Q: What does MACE-MPA-0 (machine-learned potential) give for the VMo4 (0 1 0) surface (C2/m, No. 12) (8.7 Å thick film)?
A: The surface energy σ is 2.89 J/m2.

Q: What does PET-OMat-S+D3(BJ) (machine-learned potential) give for the (10-10) surface of Sr3P2 (P-3m1) (17.6 Å film)?
A: The surface energy σ is 1.17 J/m2.

Task: estimate the HSE12s result for the Ca2Ir2In (1 0 0) surface (P4/mbm, No. 127) (6.9 Å thick film) (remark: doubtful: it includes the strain energy of another functional's geometry).
Answer: surface energy σ 1.12 J/m2

Task: estimate the MS-B86bl result for the (110) surface of Sc5SiS4 (I4/m) (5.8 Å film) (remark: doubtful: it includes the strain energy of another functional's geometry).
Answer: surface energy σ 0.73 J/m2

Task: estimate the HSE06 result for the (001) surface of Rh2B (Pnnm) (6.3 Å film) (remark: doubtful: it includes the strain energy of another functional's geometry).
Answer: surface energy σ 2.67 J/m2

Q: What does PBEsol give for the NiCu (10-11) surface (R-3m, No. 166) (8.5 Å thick film)?
A: The surface energy σ is 2.21 J/m2.

Task: estimate the MACE-MPA-0 (machine-learned potential) result for the TaPt (1 1 0) surface (P4/mmm, No. 123) (13.8 Å thick film).
Answer: surface energy σ 2.43 J/m2

Q: What does PBEsol give for the TiTa2NbC4 (1 0 0) surface (I-4m2, No. 119) (6.6 Å thick film)?
A: The surface energy σ is 1.77 J/m2.